DFT results

crystal, symmetry, system, functional, remark, result
orthorhombic Ni5Al3, "Cmmm, no. 65", "randomly distributed substitutional Al on Ni sites, 10% of Ni sites, equivalent to 6.2 per 100 total lattice sites", DFT-PBEsol, -, "g(EF), electronic density of states per atom at the Fermi level 0.53 states/(eV atom)"
monoclinic ZrO2, -, "Va(Zr)-H(i) complex, charge -3, atom: O with 3 Zr at 2.04 to 2.17 Å, 2.4 Å from the defect", PBEsol ΔSCF on r2SCAN geometries, such values missed their lab check, O 1s XPS chemical shift vs. the equivalent site in the defect-free crystal -1.17 eV; O 1s core-level binding energy shift relative to the average over O sites in the perfect crystal -0.95 eV
"a single Ir adatom at an A step (with a square microfacet), with Ti in every second site of its edge, of Ir(111)", -, -, transition-state theory on r2SCAN+rVV10, this method missed its lab check on barriers; the added element's arrangement is assumed, on-terrace surface-diffusion hopping rate per path at 25 °C 36000 s⁻¹; on-terrace surface-diffusion hopping rate per path at 100 °C 1.4e+06 s⁻¹; on-terrace surface-diffusion hopping rate per path at 250 °C 8.4e+07 s⁻¹; on-terrace surface-diffusion hopping rate per path at 400 °C 8.3e+08 s⁻¹
m-HfO2, -, "Tc substituting for Hf, net spin 1 μB at charge -4 and 0 μB at charge -5", HSE06 + one-dimensional multiphonon theory, "one charge is never the lowest (negative U); the repulsion is overstated; such values missed their lab check badly, and real capture can be far faster", "σn(T = 300 K) for direct multiphonon capture of an electron at a defect of charge -4 6.7e-22 cm²; σn(T = 150 K) for direct multiphonon capture of an electron at a defect of charge -4 7e-24 cm²; σn(T = 450 K) for direct multiphonon capture of an electron at a defect of charge -4 5.4e-21 cm²; direct multiphonon electron capture coefficient at 300 K for the defect in charge state -4 6.2e-15 cm³/s; Eσ for electron capture near 300 K, initial charge state q = -4 0.15 eV"